Compound, Symmetry, Functional, Minimum In–Sn interatomic distance [Å], Minimum Mg–In interatomic distance [Å]
MgIn6Sn2, P-3m1, DFT-r2SCAN, 3.04, 3.23